Simulation summary

trigonal BaMg<sub>2</sub>Bi<sub>2</sub>(10-11) on a tetragonal SnO<sub>2</sub>(100) substrate by r2SCAN+rVV10 -> work per unit area to separate the interface into two free surfaces 1.04 J/m2, minimum interfacial distance 1.97 Å, interfacial dipole shift -2.05 eV
bilayer HfNbS4 by r2SCAN+rVV10 (remark: this method failed a lab check: work of separation) -> energy per unit area required to separate the layers 0.325 J/m2
C15 ZrW<sub>2</sub>(110) on a cubic LaRh<sub>2</sub>(110) substrate, lattice match 3 by r2SCAN+rVV10 -> work per unit area to separate the interface into two free surfaces 5.11 J/m2, minimum interfacial distance 2.63 Å, work function of ZrW<sub>2</sub> minus that of LaRh<sub>2</sub> 0.179 eV
Heusler Co<sub>2</sub>MnGe(111) on a β-YSF(0001) substrate by r2SCAN+rVV10 (remark: this method failed a lab check: work of separation) -> work per unit area to separate the interface into two free surfaces 1.01 J/m2
orthorhombic Sn<sub>2</sub>S<sub>3</sub>(101) on a cubic Si(110) substrate by r2SCAN+rVV10 -> work per unit area to separate the interface into two free surfaces 0.592 J/m2, minimum interfacial distance 2.35 Å, interfacial dipole shift -0.964 eV
Pm-3m ScAl3(100) on C2/c V2Se9(110) by r2SCAN+rVV10 (remark: this method failed a lab check: work of separation) -> work per unit area to separate the interface into two free surfaces 1.65 J/m2
rhombohedral As(0001) on an orthorhombic NiSi(011) substrate by r2SCAN+rVV10 -> work per unit area to separate the interface into two free surfaces 1.08 J/m2, minimum interfacial distance 2.28 Å, work function of As minus that of NiSi -0.233 eV
cubic CsF(100) on a tetragonal K<sub>2</sub>UO<sub>4</sub>(001) substrate by r2SCAN+rVV10 -> work per unit area to separate the interface into two free surfaces 0.538 J/m2, minimum interfacial distance 2.65 Å, interfacial dipole shift -0.346 eV
cubic InSb(100) on a monoclinic HfO<sub>2</sub>(11-1) substrate by r2SCAN+rVV10 -> work per unit area to separate the interface into two free surfaces 0.535 J/m2, minimum interfacial distance 2.26 Å, interfacial dipole shift 0.487 eV
Fddd TiSi2(111) on Pm-3m AuZn(100), fit 2 by r2SCAN+rVV10 -> work per unit area to separate the interface into two free surfaces 2.16 J/m2, minimum interfacial distance 2.37 Å, work function of TiSi<sub>2</sub> minus that of AuZn -0.317 eV
I-42d AgInTe2(001) on I-42d CuInS2(110) by r2SCAN+rVV10 -> work per unit area to separate the interface into two free surfaces 0.350 J/m2, minimum interfacial distance 2.53 Å, interfacial dipole shift 0.118 eV
P-6m2 MoC(10-10) on Fm-3m Cu(100) by r2SCAN+rVV10 -> work per unit area to separate the interface into two free surfaces 3.61 J/m2, minimum interfacial distance 1.90 Å, work function of MoC minus that of Cu 0.896 eV
C2/m In2Ge2O7(010) on R-3m Sb2Te3(0001) by r2SCAN+rVV10 -> work per unit area to separate the interface into two free surfaces 0.480 J/m2, minimum interfacial distance 2.91 Å, interfacial dipole shift 0.861 eV
P21/m ZrSe3(001) on C2/c BiVO4(010) by r2SCAN+rVV10 -> work per unit area to separate the interface into two free surfaces 0.343 J/m2, minimum interfacial distance 3.11 Å, interfacial dipole shift -0.459 eV
cubic BAs(110) on an orthorhombic BaTiO<sub>3</sub>(010) substrate by r2SCAN+rVV10 -> work per unit area to separate the interface into two free surfaces 1.48 J/m2, minimum interfacial distance 1.43 Å, interfacial dipole shift 1.36 eV
bcc Li(110) on a rhombohedral Bi<sub>2</sub>Te<sub>3</sub>(0001) substrate by r2SCAN+rVV10 (remark: this method failed a lab check: work of separation) -> work per unit area to separate the interface into two free surfaces 2.61 J/m2
monoclinic Te<sub>2</sub>O<sub>5</sub>(100) on a cubic GaAs(111)B substrate by r2SCAN+rVV10 -> work per unit area to separate the interface into two free surfaces 1.50 J/m2, minimum interfacial distance 1.83 Å, interfacial dipole shift 2.07 eV
cubic K<sub>2</sub>SnCl<sub>6</sub>(111) on a cubic Ge(111) substrate by r2SCAN+rVV10 -> work per unit area to separate the interface into two free surfaces 0.372 J/m2, minimum interfacial distance 2.32 Å, interfacial dipole shift -0.400 eV
cubic GaP(110) on a cubic FeSi(110) substrate by r2SCAN+rVV10 -> work per unit area to separate the interface into two free surfaces 1.91 J/m2, minimum interfacial distance 2.17 Å, interfacial dipole shift -0.352 eV
β-KBiS<sub>2</sub>(10-11) on a trigonal CaZn<sub>2</sub>P<sub>2</sub>(10-11) substrate by r2SCAN+rVV10 -> work per unit area to separate the interface into two free surfaces 0.586 J/m2, minimum interfacial distance 2.81 Å, interfacial dipole shift -0.502 eV
fcc Pt(110) on a cubic La<sub>2</sub>O<sub>3</sub>(110) substrate by r2SCAN+rVV10 (remark: this method failed a lab check: work of separation) -> work per unit area to separate the interface into two free surfaces 1.99 J/m2
tetragonal SrNb<sub>4</sub>O<sub>6</sub>(001) on a cubic TiN(100) substrate by r2SCAN+rVV10 -> work per unit area to separate the interface into two free surfaces 2.54 J/m2, minimum interfacial distance 2.11 Å, work function of SrNb<sub>4</sub>O<sub>6</sub> minus that of TiN 0.351 eV
anti-Ruddlesden-Popper Ca<sub>4</sub>P<sub>2</sub>O(001) on a cubic CaO(100) substrate by r2SCAN+rVV10 -> work per unit area to separate the interface into two free surfaces 0.646 J/m2, minimum interfacial distance 2.36 Å, interfacial dipole shift 1.45 eV
orthorhombic LaYO<sub>3</sub>(100) on a cubic ScNiSb(110) substrate, lattice match 2 by r2SCAN+rVV10 -> work per unit area to separate the interface into two free surfaces 2.02 J/m2, minimum interfacial distance 1.96 Å, interfacial dipole shift -1.09 eV